TcN in No. 194; optB88-vdW; V/N 9.8 Å³ per atom
γ-Nb4N3 in No. 139; MS2; calculated energy gap 0.00 eV; vs measured: NbN0.75 (alloy): band gap = 0 eV (metallic, no gap)
SnGeS2 in No. 123; DFT-LDA; isotropic shear modulus μ (Hill approximation) 41.62 GPa; Hill Young's modulus E_H 103.3 GPa; elastic constant C11 118.5 GPa; elastic constant C12 69.61 GPa; elastic constant C13 10.26 GPa; elastic constant C33 181.4 GPa
galena (PbS), uniaxial [001] strain of +0.8%; PET-MAD-S 1.6 (machine-learned potential); strain-induced change in total energy 0.624 meV atom⁻¹; σ_uniaxial (tensile > 0) 0.939 GPa
InS, 2D slab, uniaxially strained in-plane by +1.5%, normal to a shortest lattice vector, remaining dimensions unchanged; DFT (PBE) (remark: without LO-TO splitting); maximum zone-center phonon frequency (no LO-TO splitting) 274 cm⁻¹
Cs2MnF6 in No. 225, cell parameters taken from Rb2MnF6; DFT (PBEsol); calculated energy gap 2.34 eV
SrBaRu2O6 in No. 121; DFT (PBE); V/N 12.8 Å³ per atom
Ga2NAs in No. 160; DFT (PBE); D(E) averaged from about 0.2 eV below to about 0.2 eV above E_F 0.136 states/eV per atom; ⟨v_F⟩ 4.139 10⁵ m/s
HfTaSi in No. 62; DFT (PBEsol); bulk elastic modulus 182 GPa
Ga4Bi3P in P-43m; DFT (PBE) (remark: doubtful); D(E) averaged from about 0.2 eV below to about 0.2 eV above E_F 0.097 states/eV per atom
PdBr2, 2D slab; DFT (PBEsol); D(E) averaged from about 0.2 eV below to about 0.2 eV above E_F 2.050 states/eV per atom
Fe5Pt3Ni2 in No. 123, under 10 GPa pressure; DFT (PBE); D(E) averaged from about 0.2 eV below to about 0.2 eV above E_F 0.663 states/eV per atom; degree of spin polarisation around E_F -37.92 %; maximum atom-resolved spin moment 2.682 Bohr magnetons
Li2TaPO6 in No. 148; rSCAN; effective mass of electrons 1.23 m₀
PbSn4SeTe4 in No. 139, (001)-plane biaxial strain: +2%, cell clamped out of plane; MACE-MPA-0 (machine-learned potential); strain-induced change in total energy 7.997 meV atom⁻¹; direction-averaged in-plane stress σ_ip (positive for tension) 1.893 GPa
MnS2 in No. 58, uniaxial [100] strain of +0.75%; DFT (PBEsol); D(E) averaged from about 0.2 eV below to about 0.2 eV above E_F 0.271 states/eV per atom; maximum atom-resolved spin moment 1.058 Bohr magnetons; strain-induced change in total energy 0.548 meV atom⁻¹; σ_uniaxial (tensile > 0) 1.878 GPa; vs measured: unstrained MnS2 (pyrite, Pa-3): ordered moment = 5 μB (for Mn)
In8P3As2Sb3 in Pm; SevenNet-0 (machine-learned potential) (remark: without LO-TO splitting); maximum zone-center phonon frequency (no LO-TO splitting) 284 cm⁻¹
KTiS2 in No. 166, ε_biax = +3% in the (11-20) plane; DFT (PBE); V/N 22.1 Å³ per atom
Fe4Co3Pd in No. 123, cell parameters taken from Fe4Co3Ni; revPBE; net spin moment 2.11 μB/atom
NbWTe4, 2D slab, ε = +3% along the shortest lattice translation, zero transverse strain; revPBE (remark: doubtful: the average over energy may be far from the value at the Fermi level itself, and can even change the other way); D(E) averaged from about 0.2 eV below to about 0.2 eV above E_F 0.663 states/eV per atom
Nb3Te4 in No. 176, uniaxial [1-100] strain of -1%; SevenNet-0 (machine-learned potential); strain-induced change in total energy 0.469 meV atom⁻¹; σ_uniaxial (tensile > 0) -0.565 GPa
GeSiC2 in No. 156; DFT (PBE); formation energy 0.07 eV/atom
CrMoN2 in P-3m1, P-3m1 order with 62% unlike pairs; r2SCAN meta-GGA (remark: doubtful: the cells may differ in a second way, such as a distortion that only some of them made, so their differences needn't come from the stated change); D(E) averaged from about 0.4 eV below to about 0.4 eV above E_F 0.517 states/eV per atom
ZrSi2O6 in No. 21; PET-MAD-S 1.6 (machine-learned potential); V/N 17.0 Å³ per atom
SnCdZn2O4 in No. 6; SCAN; V/N 13.6 Å³ per atom